Calculated properties

When Mg_Si in 3C-SiC (3C polytype, charge +1, spin 3/2, about Td symmetry, nucleus: C with 4 Si at 1.88 to 1.89 Å, 2.92 Å from the atom with the most spin, mean of 12 alike) is calculated with PBEsol on HSE06 geometries, the isotropic ¹³C hyperfine coupling a is 2.34 MHz, the axial ¹³C hyperfine coupling b (A∥ = a + 2b) is 1.95 MHz and the net spin on the atom (in its Voronoi cell) is 0.054 electrons.